DFT results

* trigonal PbSi11 (space group P3m1, No. 156), using the GeSi11 cell parameters: MACE-MPA-0 (machine-learned potential) isotropic shear modulus μ (Hill approximation) 34.64 GPa, Young's modulus E in the Hill approximation 92.92 GPa, C11 152.8 GPa, C12 72.26 GPa, C13 65.48 GPa, C33 166.8 GPa
* AlB3N4 (space group Imm2), at 1.5 GPa: PBE+D3(BJ) me* 0.73 m₀
* orthorhombic niobium pentoxide (Nb2O5) (space group Pmm2, No. 25), biaxial ε∥ = -0.8%, (010) plane: DFT-PBEsol E_strain 2.590 meV/atom, mean in-plane normal stress in the tension-positive convention -3.871 GPa
* Mg4CdNiO6 (space group P2/m): mBJ net magnetization 0.2 μ_B/atom